Calculations on Pt(111): C2H4* → 2 CH2* with r²SCAN+rVV10//rev-vdW-DF2 (remark: the same calculation in rev-vdW-DF2 missed its lab check) yield an activation barrier from the adsorbed reactant of 1.99 eV and an energy of the transition state relative to the gas-phase reactant of 0.23 eV.